Simulation summary

With r2SCAN+rVV10, we obtain for C14H15NO2S in P-1 a second-order elastic constant C11 of 19.9 GPa, a second-order elastic constant C12 of 9.9 GPa, a second-order elastic constant C13 of 9.7 GPa, a second-order elastic constant C22 of 22.8 GPa, a second-order elastic constant C23 of 7.4 GPa and a second-order elastic constant C33 of 16.7 GPa. Calculations on BaAg4Cu3F12 in Im-3 with r2SCAN+U yield an opposite-spin valence band edge below the VBM of 0.06 eV and an energy of the other spin channel's band edge above the conduction band minimum of 0.33 eV. Calculations on Rb3FeS3 in Cmce with r2SCAN+rVV10 yield an electron effective mass along the b axis of 27 m0. With DFT (r2SCAN), we obtain for Ni2TiIn in P4/mmm an avg. Im ε_inter for λ from 800 to 2500 nm of 25. Calculations on RbY2CuS4 in Cmcm with r2SCAN shifted to the HSE06 gap yield a n∞ of 2.34, an electronic contribution to the dielectric constant of 5.48, a real refractive index (589 nm) of 2.49, a Δn (long-wavelength limit) of 0.128, a birefringence value (Δn) at λ = 589 nm of 0.160 and a direct absorption edge (α = 1 μm⁻¹) of 2.56 eV. Calculations on Te2Se in P-3m1 with r2SCAN+rVV10 yield an atomic volume of 28 Å³/atom. With r2SCAN+U+rVV10, we obtain for CoMoPoO6 in P2_12_12 a valence-band density-of-states effective mass of 4.1 m0, an effective density of states at the valence band edge at 300 K of 2.1e+20 cm⁻³ and an energy separation to the next valence band of the same spin of 0.29 eV. Calculations on Y4NiIr3 in Pmmm with DFT (r2SCAN) yield a closest Y–Ir contact distance of 2.93 Å and a closest Y–Ni contact distance of 2.94 Å. With r2SCAN shifted to the HSE06 gap, we obtain for HfTi2Pd4Sb4 in I-42m a calculated absorption onset relative to the band gap of 0.55 eV, a direct absorption edge (α = 10 μm⁻¹) of 1.73 eV, a direct optical absorption coefficient α at λ = 589 nm of 50 per μm and a photovoltaic efficiency limit of a 0.5 μm film from direct optical transitions of 17.9 %. Calculations on K2CdP2O6 in C2/m with DFT (r2SCAN) yield an electron effective mass at 4° from the c axis of 0.40 m0, an electron effective mass along the b axis of 0.52 m0 and an electron effective mass at 4° from the normal to the bc plane of 1.7 m0. With DFT (r2SCAN), we obtain for YAlSn2 in P4/mmm a Sn 5p orbital occupancy per atom of 2.5 and a normalized first moment of the occupied Sn 5p projected density of states about EF of -3.33 eV. Calculations on ScAl2Ge in I4/mmm with DFT (r2SCAN) yield a formation energy of -0.4 eV per atom.